{"compound": "monoclinic Li23CuNb8O32", "space_group": "Cm, monoclinic", "method": "HSE06", "net magnetization [μB per atom]": 0.00}
{"compound": "Y5Pd2Te2", "space_group": "Cmcm", "method": "r2SCAN", "remark": "the magnetic order is undecided", "net magnetization [μB per atom]": 0.11}
{"compound": "rhombohedral Pd8Pt7NbF48", "space_group": "R-3, rhombohedral", "method": "r2SCAN0", "remark": "the magnetic order is undecided", "net magnetization [μB per atom]": 0.23}
{"compound": "orthorhombic CaNiIn4", "space_group": "Cmcm, orthorhombic", "method": "r2SCAN", "net magnetization [μB per atom]": 0.00}
{"compound": "Pb2O3", "space_group": "P21/c", "method": "r2SCAN+rVV10", "net magnetization [μB per atom]": 0.00}
{"compound": "211 MAX phase vanadium aluminum carbide", "method": "r2SCAN", "net magnetization [μB per atom]": 0.00}
{"compound": "Ti3PdZn2", "space_group": "P4mm", "method": "r2SCAN+rVV10", "remark": "the magnetic order is undecided", "net magnetization [μB per atom]": 0.04}
{"compound": "rhombohedral Bi6O8Te", "space_group": "R-3, rhombohedral", "method": "HSE06", "net magnetization [μB per atom]": 0.00}
{"compound": "monoclinic Pm2Ni", "space_group": "C2/m, monoclinic", "method": "r2SCAN", "remark": "4f moments left out; the magnetic order is undecided", "net magnetization [μB per atom]": 0.16}
{"compound": "monoclinic Cd31MoO16Te16", "space_group": "C2, monoclinic", "method": "r2SCAN", "remark": "the magnetic order is undecided", "net magnetization [μB per atom]": 0.02}
{"compound": "orthorhombic RbErZnTe3", "space_group": "Cmcm, orthorhombic", "method": "r2SCAN+rVV10", "remark": "4f moments left out", "net magnetization [μB per atom]": 0.00}
{"compound": "monoclinic SiC6As2H18Cl4", "space_group": "P2_1/c, monoclinic", "method": "r2SCAN+rVV10", "net magnetization [μB per atom]": 0.00}
{"compound": "AgMgF3", "space_group": "R-3c", "method": "r2SCAN+rVV10", "net magnetization [μB per atom]": 0.00}
{"compound": "Lu8Bi7TaO32", "space_group": "C2", "method": "r2SCANh", "net magnetization [μB per atom]": 0.00}
{"compound": "monoclinic Cs7BaHg4Ge4Te16", "space_group": "C2, monoclinic", "method": "HSEsol", "net magnetization [μB per atom]": 0.00}
{"compound": "hexagonal YRu3B2", "space_group": "P6/mmm, hexagonal", "method": "r2SCAN+rVV10", "net magnetization [μB per atom]": 0.00}
{"compound": "monoclinic Sc6SiS5", "space_group": "C2/m, monoclinic", "method": "r2SCAN+rVV10", "net magnetization [μB per atom]": 0.00}
{"compound": "alpha-NaFeO2-type KBiSe2", "method": "r2SCAN+rVV10", "net magnetization [μB per atom]": 0.00}
{"compound": "tetragonal TiAuGa2", "space_group": "P4/mmm, tetragonal", "method": "r2SCAN", "net magnetization [μB per atom]": 0.00}
{"compound": "monoclinic RbSbS3", "space_group": "P2_1, monoclinic", "method": "r2SCAN+rVV10", "net magnetization [μB per atom]": 0.00}
{"compound": "tetragonal Ba9Ge4O", "space_group": "I4/m, tetragonal", "method": "r2SCAN+rVV10", "net magnetization [μB per atom]": 0.00}
{"compound": "tetragonal AgCuCdSnSe4", "space_group": "I-4, tetragonal", "method": "r2SCAN", "net magnetization [μB per atom]": 0.00}
{"compound": "orthorhombic Nb5Ru", "space_group": "Cmmm, orthorhombic", "method": "r2SCAN", "net magnetization [μB per atom]": 0.00}
{"compound": "AgGeAsSe", "space_group": "R3m", "method": "r2SCAN+rVV10", "net magnetization [μB per atom]": 0.00}
{"compound": "monoclinic LaCuTeS", "space_group": "P2_1/c, monoclinic", "method": "r2SCAN+rVV10", "net magnetization [μB per atom]": 0.00}
{"compound": "monoclinic Au3SbSe2S2", "space_group": "C2, monoclinic", "method": "r2SCAN+rVV10", "net magnetization [μB per atom]": 0.00}
{"compound": "tetragonal LaCu2Sb2", "space_group": "P4/nmm, tetragonal", "method": "r2SCAN+rVV10", "net magnetization [μB per atom]": 0.00}
{"compound": "pyrochlore Bi2Sn2O7", "space_group": "Fd-3m", "method": "r2SCAN", "net magnetization [μB per atom]": 0.00}
{"compound": "Ga2SnTe", "space_group": "I-42d", "method": "HSE06", "net magnetization [μB per atom]": 0.00}
{"compound": "ScSe3", "space_group": "Cmcm", "method": "r2SCAN+D4", "net magnetization [μB per atom]": 0.00}
{"compound": "tetragonal CaCu2P2", "space_group": "I4/mmm, tetragonal", "method": "r2SCAN+rVV10", "net magnetization [μB per atom]": 0.00}
{"compound": "monoclinic Ir16ZnSi15", "space_group": "Cm, monoclinic", "method": "r2SCAN", "net magnetization [μB per atom]": 0.00}